hexagonal ScZr2N3 (P63mc) | DFT (r2SCAN) | shear modulus: 172 GPa | Young's modulus (Y): 418 GPa
Hf2Nb2C3As (P63/mmc) | DFT (r2SCAN) | ΔEf: -0.91 eV atom⁻¹
orthorhombic LiGaAl2O2N2 (Pmc21) | hybrid DFT (HSE06) | ΔEf: -1.92 eV atom⁻¹
rhombohedral Nb7C6 (R-3m) | DFT (r2SCAN) | calculated density: 7.74 g/cm^3 | ΔE vs. competing phases: 54 meV/atom | energy of cohesion: 7.62 eV atom⁻¹ | density of states at the Fermi level: 0.38 per eV per atom
monoclinic Pb2BeSi2O7 (C2/c) | DFT (r2SCAN) | total (electronic + ionic) dielectric constant: 18.8
orthorhombic CuZnGeO4 (Imma) | hybrid DFT (HSE06) | calculated bandgap energy: 3.08 eV
KZr2N3 (P-3m1) | DFT (r2SCAN) | atomic volume: 14.2 Å^3/atom
hexagonal La2O3, ion: O, by: vacancy, directions: 1 | a learned potential (on structures that it relaxed and DFT didn't) | O vacancy migration barrier along the lowest-energy path (machine-learning potential): 0.53 eV
monoclinic Zn2ZrTiN4 (Pc) | hybrid DFT (HSE06) | calculated bandgap energy: 3.64 eV
tetragonal Ru2SnP2 (I4/mmm) | RPBE (remark: on (001)) | DFT-RPBE potential of zero charge (pzc): -0.49 V | Cdl (RPBE): 16.1 μF/cm²
rhombohedral Cs3Sc8Zr3Se16 (R3m) | DFT-PBEsol | shear modulus: 30 GPa | Young's modulus (Y): 77 GPa
Os2SbP7 (P1) | DFT (r2SCAN) | optical dielectric constant calculated with r2SCAN: 19.29
orthorhombic Zn2ScTi2TaO10 (Pbcm) | DFT (r2SCAN) | bulk elastic modulus: 177 GPa
cubic Ce3CmO8 (Pm-3m) | r2SCAN, under hydrostatic pressure | bulk modulus from hydrostatic compression: 187 GPa
hexagonal Hf2SbAs (P63/mmc) | DFT (r2SCAN) | ΔEf: -0.92 eV atom⁻¹
SrPtSn (P-62m) | DFT-PBEsol | bulk elastic modulus: 79 GPa
(11-2)-oriented monoclinic Mg6Pd5HfBr36 surface (C2) | DFT (r2SCAN) (remark: may be polar) | surface energy: 0.16 J/m²
orthorhombic Hf5Ti2N8 (Immm) | DFT (r2SCAN) | net magnetization: 0.00 μB/atom
rhombohedral ScZr3C2 (R-3m) | DFT (r2SCAN) | bulk elastic modulus: 115 GPa
hexagonal Na3BO3 (P63/m) | DFT (r2SCAN) | STH binding energy: 0.92 eV | self-trapped hole (STH) level above Ev: 2.10 eV
orthorhombic Ba2ZnO3 (Imm2), native O interstitial | DFT (r2SCAN) | effective volume of one added oxygen atom: 2.0 Å^3 | change in total magnetic moment of the cell on adding one O atom: 2 Bohr magnetons
cubic Rb2PtI6 (Fm-3m) | DFT (r2SCAN) | ΔEf: -0.92 eV atom⁻¹
monoclinic RbGd2AlTa2O10 (P21/c) | r2SCAN+rVV10 | atomic volume: 13.1 Å^3/atom
rhombohedral NaNbN2 (R-3m) | DFT (r2SCAN) | ΔEf: -0.99 eV atom⁻¹
monoclinic Hg3SeS2 (Cc) | hybrid DFT (HSE06) | calculated bandgap energy: 0.17 eV
TlIn(BO3)2 (R32) | hybrid DFT (HSE06) | net magnetization: 0.00 μB/atom
Sc2Zr6N7 (Fm-3m), interstitial H | DFT (r2SCAN) | Eb of one added H atom: 0.51 eV | effective volume of one added hydrogen atom: -0.4 Å^3 | change in total magnetic moment of the cell on adding one H atom: 0.00 Bohr magnetons
triclinic HAsO3 (P-1) | r2SCAN+D4 | atomic volume: 9.3 Å^3/atom
orthorhombic Ca2BiMnO6 (Cmc21) | hybrid DFT (HSE06) | calculated minimum direct band gap: 3.30 eV | calculated density: 4.97 g/cm^3 | ΔE vs. competing phases: 33 meV/atom
tetragonal ZnBeGe2N4 (I-4) | DFT (r2SCAN) | calculated density: 5.59 g/cm^3 | ΔE vs. competing phases: 38 meV/atom | energy of cohesion: 4.54 eV atom⁻¹
(010)-oriented triclinic Ni13Pd2 surface (P-1) | DFT (r2SCAN) | electron work function: 4.48 eV
(001)-oriented monoclinic Li2As7Te12 surface (C2/m) | DFT (r2SCAN) | electron work function: 5.08 eV